DFT results

compound  symmetry  system  method  electron band mass [m₀]
CaZrP2O8  C2/m  -  rSCAN  1.70
ordered Sn0.25Ge0.25Si0.5O2  Pm  lattice fixed to that of TiGeSi2O8  mTASK  0.44